Computed values

formula & method & result \\
\hline
Ru (20-21) GB with C interstitials at sites 1 and 3 & PET-MAD (a learned potential) & segregation energy per point defect -0.732 eV; grain boundary energy -0.155 J m-2; excess volume per unit area 0.546 Å \\
a Σ19(331) grain boundary in Cu with S in hole 1 and S in hole 2, in a 2-fold cell & LDA (Quantum ESPRESSO, on a learned potential's structure) & segregation energy per point defect -0.869 eV; grain boundary energy -0.0122 J m-2 \\
(10-13) GB in Ru (configuration 2) with interstitial O at site 1 & PET-MAD (a learned potential) & segregation energy per point defect -0.527 eV; grain boundary energy 0.538 J m-2; excess volume per unit area 0.346 Å \\
a Σ17(410) grain boundary in Cu with C in hole 1 and C in hole 2 and C for its roomy atom & PET-MAD (a learned potential) & segregation energy per point defect -1.10 eV; grain boundary energy -1.05 J m-2; excess volume per unit area 1.16 Å \\
Σ3(111) molybdenum grain boundary containing a compressed-site vacancy & LDA (Quantum ESPRESSO, on a learned potential's structure) & segregation energy per point defect -3.04 eV \\
(10-12) grain boundary in Ru, second form, with S in hole 1 and O in hole 3 and S for its tight atom & PET-MAD (a learned potential) & segregation energy per point defect -1.40 eV; grain boundary energy -0.142 J m-2; excess volume per unit area 0.625 Å \\
Σ7(123) grain boundary in Mo, second form, with its roomy atom taken out and S for its tight atom & PET-MAD (a learned potential) & segregation energy per point defect -1.12 eV; excess volume per unit area 0.794 Å \\
Ru (11-22) GB with interstitial S (site 1) and a host vacancy (tight site) & LDA (VASP, on a learned potential's structure) & segregation energy per point defect -1.62 eV; grain boundary energy 0.772 J m-2 \\
Cu Σ5(100) twist boundary with V_Cu at the compressed site & PET-MAD (a learned potential) & segregation energy per point defect -0.0753 eV; excess volume per unit area 0.504 Å \\
Ru (10-15) GB with S at interstitial site 3 and with S and C at the large- and small-volume substitutional sites respectively & PET-MAD (a learned potential) & segregation energy per point defect -0.977 eV; grain boundary energy 0.264 J m-2; excess volume per unit area 1.09 Å \\
Σ9(221) copper grain boundary containing an interstitial oxygen impurity at position 1 & PET-MAD (a learned potential, grain ang: 18, relaxed ang: 13) & segregation energy per point defect -0.842 eV; excess volume per unit area 0.438 Å \\